Calculated properties

When In2LaSn (space group #123) is calculated with r2SCAN, the abs. cross section per particle volume (small sphere in water, 400–700 nm) is 16 μm²/μm³ and the abs. cross section per particle volume (small sphere in water, 700–1350 nm) is 3.6 μm²/μm³.
When IrNiScY (space group #216) is calculated with r2SCAN, the abs. cross section per particle volume (small sphere in water, 400–700 nm) is 20 μm²/μm³ and the abs. cross section per particle volume (small sphere in water, 700–1350 nm) is 6.9 μm²/μm³.
We ran r2SCAN on Rh3YZr2 (space group #123) and found that its abs. cross section per particle volume (small sphere in water, 400–700 nm) is 16 μm²/μm³ and its abs. cross section per particle volume (small sphere in water, 700–1350 nm) is 7.0 μm²/μm³.
We ran r2SCAN on Ca3NSi (space group #221) and found that its abs. cross section per particle volume (small sphere in water, 400–700 nm) is 8.0 μm²/μm³ and its abs. cross section per particle volume (small sphere in water, 700–1350 nm) is 19 μm²/μm³.